(11-20) CdHgSSe surface (#160), 4.2 Å slab by MACE-MPA-0 (machine-learned potential) → surface energy 0.2 J/m2
CsMnP (P4/nmm), (100) surface, 9.5 Å film by MACE-MPA-0 (machine-learned potential) → surface energy 0.3 J/m2
calcium magnesium oxide (#123) by PBE → energy of mixing from CaO and MgO in the Fm-3m structure 149.1 meV/atom
CMo2N2Nb (#156), P replacing C, substituted fraction x = 1/4 by PET-MAD-S 1.6 (machine-learned potential) → substitution energy 1.0 eV
N3Nb2Ta (#187), neutral N vacancy (next to 6 Nb), +1.5% biaxial (0001) strain, 24-atom supercell, elemental reference states by SevenNet-l3i5 (machine-learned potential) → defect formation energy 3.6 eV
Au2AgSn3 (P-6m2) by LDA → density of states within about 0.4 eV of the Fermi level 0.350 states/eV per atom
AsIn3P2 (#119) by PET-OMat-S (machine-learned potential) → bulk modulus 54 GPa
InSbSeTe2 (#160), two-dimensional crystal, thickness 1 layer by LAK → calculated band gap 0.8 eV
O4PtRh (#65) by PBEsol → lattice constant a 6.337 Å, lattice constant b 6.379 Å, lattice constant c 3.128 Å, density 9.506 g/cm³, mean distance to the nearest neighbour 1.960 Å, shortest distance between two atoms 1.957 Å
As6Cs7In2K5 (#6) by HSE06@PBE → calculated band gap 1.0 eV
2H-WTe2 (P63/mmc), sheet, 2 layers by rev-vdW-DF2 → electron affinity 3.8 eV
graphite (carbon) (#194), neutral C self-interstitial, vs. pure elements, 48 atoms/cell by LDA (remark: doubtful: it includes the strain energy of another functional's geometry) → defect formation energy 7.1 eV